{"formula": "GaS", "case": "sheet, +1% uniaxial strain in its plane, at right angles to a shortest lattice vector", "xc": "RPBE", "remark": "without LO-TO splitting", "highest zone-center phonon [cm-1]": 345}
{"formula": "RhCo intermetallic", "sg": "P-6m2, no. 187", "case": "+2.4% equibiaxial strain in (10-10), other strain components zero", "xc": "DFT-PBEsol", "remark": "without LO-TO splitting", "highest zone-center phonon [cm-1]": 238}